r2SCAN run on Ir2 Pb1 Sc1 (Fm-3m) finished: theoretical E_g = 0.00 eV